{"formula": "cubic AgBC4N4", "sg": "P-43m, #215", "xc": "r²SCAN", "remark": "signs depend on the cell's orientation", "ionic contribution to the Pockels coefficient r41 [pm/V]": -3.35}
{"formula": "hexagonal Na6WP4", "sg": "P63mc, #186", "xc": "r²SCAN", "remark": "signs depend on the cell's orientation", "ionic contribution to the Pockels coefficient r33 [pm/V]": -0.13, "ionic contribution to the Pockels coefficient r13 [pm/V]": -0.93, "ionic contribution to the Pockels coefficient r51 [pm/V]": 0.00}
{"formula": "tetragonal Cu2InAlTe4", "sg": "I-4, #82", "xc": "r2SCAN and r2SCAN+rVV10", "remark": "signs depend on the cell's orientation", "ionic contribution to the Pockels coefficient r63 [pm/V]": -0.65, "ionic contribution to the Pockels coefficient r41 [pm/V]": -0.51, "ionic contribution to the Pockels coefficient r13 [pm/V]": -0.12, "ionic contribution to the Pockels coefficient r51 [pm/V]": -0.18}
{"formula": "triclinic BiAs2S4", "sg": "P1, #1", "xc": "r2SCAN and r2SCAN+rVV10", "remark": "signs depend on the cell's orientation", "ionic contribution to the Pockels coefficient r22 [pm/V]": -10.8, "ionic contribution to the Pockels coefficient r33 [pm/V]": -6.84, "ionic contribution to the Pockels coefficient r42 [pm/V]": -8.50, "ionic contribution to the Pockels coefficient r51 [pm/V]": -8.83, "ionic contribution to the Pockels coefficient r11 [pm/V]": 7.84, "ionic contribution to the Pockels coefficient r43 [pm/V]": 5.25}
{"formula": "orthorhombic LaMgON", "sg": "Pca21, #29", "xc": "r²SCAN", "remark": "signs depend on the cell's orientation", "ionic contribution to the Pockels coefficient r13 [pm/V]": 3.00, "ionic contribution to the Pockels coefficient r51 [pm/V]": 2.68, "ionic contribution to the Pockels coefficient r33 [pm/V]": 1.79, "ionic contribution to the Pockels coefficient r23 [pm/V]": 2.50, "ionic contribution to the Pockels coefficient r42 [pm/V]": 0.35}
{"formula": "tetragonal ZnCN2", "sg": "I-42d, #122", "xc": "r²SCAN", "remark": "signs depend on the cell's orientation", "ionic contribution to the Pockels coefficient r63 [pm/V]": 1.00, "ionic contribution to the Pockels coefficient r41 [pm/V]": -0.70}
{"formula": "trigonal ordered Cd0.5Zn0.5Te", "sg": "P3m1, #156", "xc": "r2SCAN and r2SCAN+rVV10", "remark": "signs depend on the cell's orientation", "ionic contribution to the Pockels coefficient r33 [pm/V]": -0.46, "ionic contribution to the Pockels coefficient r51 [pm/V]": 0.40, "ionic contribution to the Pockels coefficient r13 [pm/V]": 0.33, "ionic contribution to the Pockels coefficient r22 [pm/V]": -0.16}
{"formula": "tetragonal AgAl5Se8", "sg": "P-42m, #111", "xc": "r2SCAN and r2SCAN+rVV10", "remark": "signs depend on the cell's orientation", "ionic contribution to the Pockels coefficient r63 [pm/V]": 0.39, "ionic contribution to the Pockels coefficient r41 [pm/V]": 0.24}
{"formula": "Ba2ZnGe2OS6", "sg": "P-421m", "xc": "r²SCAN", "remark": "signs depend on the cell's orientation", "ionic contribution to the Pockels coefficient r63 [pm/V]": 0.59, "ionic contribution to the Pockels coefficient r41 [pm/V]": 0.40}
{"formula": "Mg(IO3)2", "sg": "P21", "xc": "r²SCAN", "remark": "signs depend on the cell's orientation", "ionic contribution to the Pockels coefficient r22 [pm/V]": 5.64, "ionic contribution to the Pockels coefficient r43 [pm/V]": 3.41, "ionic contribution to the Pockels coefficient r32 [pm/V]": 3.42, "ionic contribution to the Pockels coefficient r61 [pm/V]": 2.84, "ionic contribution to the Pockels coefficient r12 [pm/V]": 2.75, "ionic contribution to the Pockels coefficient r63 [pm/V]": 1.17}
{"formula": "In2SiTe", "sg": "I-42d", "xc": "r2SCAN and r2SCAN+rVV10", "remark": "signs depend on the cell's orientation", "ionic contribution to the Pockels coefficient r63 [pm/V]": 0.03, "ionic contribution to the Pockels coefficient r41 [pm/V]": -0.11}
{"formula": "NaSrP", "sg": "P-62m", "xc": "r2SCAN and r2SCAN+rVV10", "remark": "signs depend on the cell's orientation", "ionic contribution to the Pockels coefficient r11 [pm/V]": -1.27}